DFT results

We ran DFT-r2SCAN on 6H-IrSrO3 (remark: has imaginary modes) and found that its most imaginary phonon frequency is -70 cm-1. When Sr4Ta2O9 [P63/m] is calculated with DFT-r2SCAN (remark: has imaginary modes), the most imaginary phonon frequency is -33 cm-1 and the highest phonon frequency is 815 cm-1. When monoclinic PdBi2Ag2O6 [C2/m, #12] is calculated with DFT-r2SCAN (remark: has imaginary modes), the most imaginary phonon frequency is -137 cm-1, the highest phonon frequency is 591 cm-1 and the highest longitudinal phonon frequency at gamma is 585 cm-1. We ran DFT-r2SCAN on K7CaGd2B15O30 [R32] (remark: has imaginary modes) and found that its most imaginary phonon frequency is -32 cm-1 and its highest phonon frequency is 1528 cm-1. We ran r²SCAN+U+rVV10 on tetragonal WTl2Cl6 [I4/mmm, #139] (remark: has imaginary modes) and found that its most imaginary phonon frequency is -28 cm-1 and its highest phonon frequency is 357 cm-1. We ran r²SCAN+U on monoclinic SrGeVO5 [C2/c, #15] (remark: has imaginary modes) and found that its most imaginary phonon frequency is -261 cm-1 and its highest phonon frequency is 866 cm-1. We ran DFT-r2SCAN on monoclinic CuP3O8 [C2/m, #12] (remark: has imaginary modes) and found that its most imaginary phonon frequency is -99 cm-1, its highest phonon frequency is 1333 cm-1 and its highest longitudinal phonon frequency at gamma is 1333 cm-1. We ran DFT-r2SCAN on NaAg2RhF6 [R-3] (remark: has imaginary modes) and found that its most imaginary phonon frequency is -20 cm-1, its highest phonon frequency is 564 cm-1 and its highest longitudinal phonon frequency at gamma is 564 cm-1. When monoclinic WSn2F8 [C2/m, #12] is calculated with r²SCAN+U+rVV10 (remark: has imaginary modes), the most imaginary phonon frequency is -531 cm-1 and the highest phonon frequency is 614 cm-1. We ran DFT-r2SCAN on monoclinic La2SrF8 [Cm, #8] (remark: has imaginary modes) and found that its most imaginary phonon frequency is -26 cm-1, its highest phonon frequency is 456 cm-1 and its highest longitudinal phonon frequency at gamma is 456 cm-1. When orthorhombic CuLaBaTe2S [Cmcm, #63] is calculated with r²SCAN+rVV10 (remark: has imaginary modes), the most imaginary phonon frequency is -34 cm-1 and the highest phonon frequency is 286 cm-1. We ran r²SCAN+rVV10 on monoclinic MoO2Br2 (molybdenum dibromide dioxide) [Cc, #9] (remark: has imaginary modes) and found that its most imaginary phonon frequency is -44 cm-1 and its highest phonon frequency is 990 cm-1. We ran r²SCAN+U on monoclinic CrInBi2O6 [P21/c, #14] (remark: has imaginary modes) and found that its most imaginary phonon frequency is -27 cm-1 and its highest phonon frequency is 615 cm-1. We ran DFT-r2SCAN on cubic Ga2Ni6Nd3 [Im-3m, #229] (remark: has imaginary modes) and found that its most imaginary phonon frequency is -24 cm-1 and its highest phonon frequency is 240 cm-1. When monoclinic ZrAgGe2O7 [C2, #5] is calculated with DFT-r2SCAN (remark: has imaginary modes), the most imaginary phonon frequency is -27 cm-1, the highest phonon frequency is 933 cm-1 and the highest longitudinal phonon frequency at gamma is 931 cm-1. When rhombohedral Rb2SrSe2O8 [R-3m, #166] is calculated with DFT-r2SCAN (remark: has imaginary modes), the most imaginary phonon frequency is -59 cm-1, the highest phonon frequency is 941 cm-1 and the highest longitudinal phonon frequency at gamma is 941 cm-1.